First-principles data

We ran r²SCAN on the (001) surface of BaY2CuO5 [Pnma] (ending in Ba over O) and found that its sphere-integrated magnetic moment of the topmost copper atoms is 0.59 μ_B.

We ran r²SCAN on the ZrVSi (100) surface [#129] (ZrVSi termination above ZrVSi) and found that its sphere-integrated magnetic moment of the topmost vanadium atoms is 1.46 μ_B.

When the (010) surface of CuSb6O8(SO4)2 [P-1] (ending in 2 O over Sb) is calculated with r2SCAN+rVV10, the sphere-integrated magnetic moment of the topmost copper atoms is 0.65 μ_B.

When the Sc<sub>4</sub>S (0001) surface [#166] (Sc termination above Sc and S) is calculated with r²SCAN, the sphere-integrated magnetic moment of the topmost scandium atoms is 0.06 μ_B.

When the CaIrO<sub>4</sub> (100) surface [#4] (O termination above O and CaIr) is calculated with r²SCAN, the sphere-integrated magnetic moment of the topmost oxygen atoms is 0.01 μ_B and the sphere-integrated magnetic moment of the topmost iridium atoms is 0.11 μ_B.

When the eta-Fe<sub>5</sub>Si<sub>3</sub> (10-11) surface (Fe termination above FeSi) is calculated with r²SCAN, the sphere-integrated magnetic moment of the topmost iron atoms is 2.90 μ_B.

When the (001) face of Mn<sub>2</sub>As (dimanganese arsenide) [#129] (Mn termination above As) is calculated with r²SCAN, the sphere-integrated magnetic moment of the topmost manganese atoms is 4.18 μ_B.

When the TiNb<sub>4</sub>S<sub>8</sub> (0001) surface [#194] (a half-occupied layer of Ti termination above 4 S) is calculated with r²SCAN, the sphere-integrated magnetic moment of the topmost titanium atoms is 1.33 μ_B.

When the NpAsS (001) surface [#11] (S termination above Np) is calculated with r²SCAN, the sphere-integrated magnetic moment of the topmost neptunium atoms is 3.66 μ_B.

When the (100) surface of RhO2 [P42/mnm] (ending in O over Rh) is calculated with r²SCAN, the sphere-integrated magnetic moment of the topmost rhodium atoms is 0.43 μ_B.

We ran r2SCAN+U on the Na<sub>3</sub>CoO<sub>3</sub> (100) surface [#2] (Na termination above Co) and found that its sphere-integrated magnetic moment of the topmost cobalt atoms is 2.68 μ_B.

We ran r²SCAN on the Ba<sub>2</sub>RhN<sub>2</sub> (001) surface [#139] (BaN termination above Rh) and found that its sphere-integrated magnetic moment of the topmost rhodium atoms is 0.41 μ_B.